Simulation summary

Co1 Ga1 Sn1 [Ima2] by r2SCAN meta-GGA (remark: doubtful: the cell and its end members may not have kept one structure) => mixing energy relative to CoSn₂ and CoGa₂ in the I4/mcm structure 92.23 meV/atom